First-principles data

Co$_{2}$ZnGe [Fm$\bar{3}$m] by DFT-PBE → magnetic moment per atom 0.00 μ_B/atom
Ba2In2O5 [Ima2] by DFT-PBE → magnetic moment per atom 0.00 μ_B/atom
Mg$_{5}$S$_{4}$F$_{2}$ [P$\bar{4}$m2] by DFT-PBE → magnetic moment per atom 0.00 μ_B/atom
ZrMnSbN [P4/nmm] by r2SCAN+rVV10 → magnetic moment per atom 0.00 μ_B/atom
MnCrO$_{3}$ [Ibca] by r2SCAN+U → magnetic moment per atom 1.40 μ_B/atom
yttrium monobromide [P2$_{1}$/m] by r2SCAN+D4 → magnetic moment per atom 0.00 μ_B/atom
Gd(NH2)3 [P63/m] by r2SCAN+rVV10 (remark: the magnetic order is undecided) → magnetic moment per atom 0.70 μ_B/atom
NpMn$_{2}$Si$_{2}$ [I4/mmm] by DFT-r2SCAN → magnetic moment per atom 0.00 μ_B/atom
LaWO3N [Cc] by r2SCAN+rVV10 → magnetic moment per atom 0.00 μ_B/atom
LiRuO2 [Pnnm] by DFT-r2SCAN (remark: the magnetic order is undecided) → magnetic moment per atom 0.06 μ_B/atom
Ag$_{3}$Mn$_{4}$O$_{8}$ [P2/m] by r2SCAN+U → magnetic moment per atom 0.00 μ_B/atom
BiBO3 [R3] by r2SCAN+rVV10 → magnetic moment per atom 0.00 μ_B/atom
CaYSnN$_{3}$ [P3m1] by DFT-r2SCAN → magnetic moment per atom 0.00 μ_B/atom
Lu2O2S [Pnma] by DFT-r2SCAN → magnetic moment per atom 0.00 μ_B/atom
double perovskite CoO₆ReSr₂ by DFT-PBE → magnetic moment per atom 0.00 μ_B/atom
KCo$_{3}$Se$_{3}$ [Immm] by DFT-r2SCAN (remark: the magnetic order is undecided) → magnetic moment per atom 0.00 μ_B/atom